DFT results

- Rb₃Ca₂H₄F₃ [#71]: r²SCAN electron band mass 1.10 mₑ
- C4H7I2NS2 [Cc]: r²SCAN + spin-orbit coupling spin-splitting energy ΔE (VB) 52 meV, conduction-electron spin splitting 22 meV, CB spin-splitting coefficient α 0.09 eV Å
- LaYCu₂Ga₂ [#164]: r²SCAN electron occupation of the 5d subshell per lanthanum atom 2.0, barycentre of the filled part of the La 5d band referenced to the Fermi energy -1.92 eV, electron occupation of the 4f subshell per lanthanum atom 0.1, barycentre of the filled part of the La 4f band referenced to the Fermi energy -1.22 eV, electron occupation of the 4d subshell per yttrium atom 2.2, barycentre of the filled part of the Y 4d band referenced to the Fermi energy -2.34 eV
- Mg₂Rh₃Sn [#164]: r²SCAN main component Vzz of the EFG tensor at Mg 0.04 ×10²¹ V/m², main component Vzz of the EFG tensor at Sn -0.90 ×10²¹ V/m², (Vxx − Vyy)/Vzz at the Sn site 0.00
- Ba₂SnSbP [#11]: r²SCAN + spin-orbit coupling spin-splitting energy ΔE (VB) 0.00 meV, valence-band spin-splitting coefficient α 0.00 eV Å, conduction-electron spin splitting 0.00 meV, CB spin-splitting coefficient α 0.00 eV Å
- CsNa₄Cu₃Cl₁₂ [#204]: r²SCAN+rVV10 dNN(Cu–Cl) 2.24 Å, dNN(Na–Cl) 2.74 Å, dNN(Cs–Cl) 3.66 Å
- LiVTeO6 [P-31c]: r²SCAN E_above_hull 66 meV per atom, cohesive energy 4.60 eV/atom, theoretical density 4.56 g cm⁻³, SOC-corrected formation energy -1.750 eV/atom
- half-Heusler LuPtSb [F-43m]: r²SCAN K0 115 GPa
- CuFeRhS₄ [#91]: r²SCAN effective hole mass parallel to the ab plane 2.9 mₑ, hole effective mass along [001] 2.1 mₑ
- Rb₂AsI₅ [#107]: r²SCAN+rVV10 effective hole mass parallel to the ab plane 1.6 mₑ, hole effective mass along [001] 4.8 mₑ
- Ti₂MnGe₂ [#127]: r²SCAN elastic constant C11 222 GPa, elastic constant C12 54.9 GPa, elastic constant C13 87.7 GPa, elastic constant C33 195 GPa, elastic constant C44 108 GPa, elastic constant C66 87.1 GPa
- NbRuGe [#189]: r²SCAN absolute value of the nuclear quadrupole coupling constant of ruthenium 22.7 MHz, highest nuclear quadrupole resonance frequency of ruthenium 6.68 MHz
- C₂₂H₂₀N₆O₁₀Zn [#2]: r²SCAN+rVV10 electron effective mass me* at 12° to [11̄0] 1.2 mₑ, electron effective mass me* at 4° to [110] 2.7 mₑ
- HfZrAl2 [P4/mmm]: r²SCAN ρλ product along the least favorable axis 13.8 ×10⁻¹⁶ Ω m²
- Y₃P₂ [#62]: r²SCAN formation energy from the elements -1.43 eV/atom
- Ca₂Zn₃InAl₄ [#115]: r²SCAN unscreened Drude plasma energy 5.01 eV, lowest of the three principal unscreened plasma energies 3.27 eV, lowest plasmon energy ħω_pl 12.75 eV, solar-weighted absorptance of an optically thick sample 40 %, luminous transmittance of a 10 nm thick film 17 %, width of the hyperbolic region 0.00 eV